Task: estimate the rev-vdW-DF2 result for an ordered monolayer of the sulfonic acid C6H6O3S (R-SO3H → RSO3* + H*, R = phenyl, H* on a surface anion) on uncoated wurtzite-phase ZnO (101̄0) (2.39 molecules/nm², 2 per cell) (remark: this kind of calculation missed its lab check; such tilts were far too large).
Answer: average cant angle of the tails, measured from the surface normal 58 deg

Q: What does ωB97X-D3(BJ) give for gaseous RhCp(CO)(thf)⁺ (doublet, cation of: carbonyl(cyclopentadienyl)(tetrahydrofuran)rhodium)?
A: The sum of Hirshfeld spin populations on C and O of the carbonyl ligand is 0.05 and the Hirshfeld spin population on the tetrahydrofuran ligand is 0.04.

Q: What does PBE0-D3(BJ)/SMD//B3LYP-D4 give for the aqueous oxidation of the Si-H bond of Si(OSiH3)(SiH3)2-H (a cluster model of silicon's native oxide) by ClO⁻ (3 further explicit waters, etchant at 1 mol/L, multistep oxidation) (remark: this method missed its lab check; the change with temperature is unreliable; only the oxidant's O transfer was searched, and its Cl transfer may be much faster)?
A: The log10 k (Eyring, per bond, k in s⁻¹, 80 °C, 1 M etchant) is 2.9.

Task: estimate the HSE result for the (Na(Mg) + Ga(Mg)) complex in rock-salt magnesia (global-minimum configuration found for each charge state) (remark: the pair may not be bound; not checked against measurements).
Answer: ΔE_form at ε_vol = -1.5% (hydrostatic), q = -2, EF at VBM 339 meV, ΔE_form at ε_vol = +1.5% (hydrostatic), q = -2, EF at VBM -333 meV, formation energy shift for q = -2 at EF = EV under -2% in-plane biaxial strain on (001), energetically preferred orientation 524 meV, formation energy shift for q = -2 at EF = EV under +2% in-plane biaxial strain on (001), energetically preferred orientation -649 meV, E_form(ε = -1%) − E_form(ε = 0), uniaxial σ ∥ [110], q = -2, EF = EV, lowest-energy orientation 61 meV and E_form(ε = +1%) − E_form(ε = 0), uniaxial σ ∥ [110], q = -2, EF = EV, lowest-energy orientation -254 meV